{"compound": "clean InP(110) surface", "system": "reaction Sb(CH3)3(g) → Sb(CH3)2* + CH3* (dissociative adsorption; Sb(CH3)2 goes to the P atom and CH3 to the In atom) at two bonded surface atoms (bare In and bare P), 1.47 nm² cell", "method": "transition-state theory on RPBE//r2SCAN+rVV10", "remark": "r2SCAN+rVV10 missed its lab check on barriers; a higher saddle may lie on the way", "log10 reaction rate (s⁻¹ per free site, from the gas, 1 Torr, 400 °C)": -12.0, "log10 reaction rate (s⁻¹ per free site, from the gas, 1 Torr, 550 °C)": -9.6, "log10 reaction rate (s⁻¹ per free site, from the gas, 1 Torr, 700 °C)": -8.0, "lg(k/s⁻¹) for passage over the barrier from the adsorbed state at 400 °C": -1.4}
{"compound": "(2×1)-reconstructed Si(100) surface with each dimer atom capped by a single H", "system": "etch step (*Si)2(*SiH)Si• + IF5(g) → (*Si)2(*SiH)SiF + IF4(g) (the dangling bond taking F from IF5), 1.18 nm² cell", "method": "transition-state theory on HSE06-D3(BJ)//r2SCAN+rVV10 with a ωB97M-V cluster correction", "remark": "r2SCAN+rVV10 missed its lab check on barriers; semilocal DFT tends to lower or remove radicals' barriers", "log10 reaction rate (s⁻¹ per free site, from gas, 1 Torr, 25 °C)": 0.8, "log10 reaction rate (s⁻¹ per free site, from gas, 1 Torr, 250 °C)": 1.4, "log10 reaction rate (s⁻¹ per free site, from gas, 1 Torr, 600 °C)": 2.0, "log10 of the rate constant in s⁻¹ for passage from the adsorbed state through the TS at 25 °C": 6.7, "log10 of the rate constant in s⁻¹ for passage from the adsorbed state through the TS at 250 °C": 9.5, "log10 of the rate constant in s⁻¹ for passage from the adsorbed state through the TS at 600 °C": 11.1}